{"compound": "In2NP", "space_group": "Pmm2, no. 25", "system": "O_N (site 2 of 2), 1 in 6", "method": "r2SCAN+SOC", "calculated energy of the lowest unoccupied state relative to the highest occupied state [eV]": 0.000}
{"compound": "In2Al3GaP6", "space_group": "Cm", "method": "r²SCAN", "E_form [eV per atom]": -0.35}
{"compound": "C3HfN3Nb5", "space_group": "P3m1, no. 156", "system": "V_C⁰ (site 3 of 3), 48-atom cell", "method": "r²SCAN", "mean outward relaxation of the nearest neighbours around the defect [Å]": 0.041, "maximum host-atom displacement [Å]": 0.092}
{"compound": "CN3Nb2Ti2", "space_group": "P4mm, no. 99", "system": "P_N (site 3 of 3), 1 in 12", "method": "MACE-MPA-0 (machine-learned potential)", "ΔE_sub [eV]": 1.87}
{"compound": "SrSO3", "space_group": "P21/m", "system": "(010) surface, 10.5 Å film", "method": "HSE06@PBE", "calculated direct band gap [eV]": 5.548}
{"compound": "A15 GeMo3", "system": "W_Mo, 1 in 24", "method": "BLYP", "density of states within about 0.4 eV of the Fermi energy [states/eV per atom]": 0.517}
{"compound": "Tm", "space_group": "Fm-3m", "method": "PBEsol+SOC", "density of states within about 0.2 eV of the Fermi energy [states/eV per atom]": 9.627, "largest local spin magnetic moment μ_spin [Bohr magnetons]": 1.015, "magnitude of the largest atomic orbital magnetic moment [Bohr magnetons]": 1.967, "experimental value": "Tm (phase not stated): ordered moment 7 μB (for Tm, 4.2 K, 4 up 3 down antiphase structure, neutron diffraction)"}
{"compound": "Nb4Pt3Rh(110) surface", "space_group": "P4/mmm, no. 123", "system": "5.9 Å film", "method": "GGA-PBEsol", "γ_surf [J/m2]": 2.64}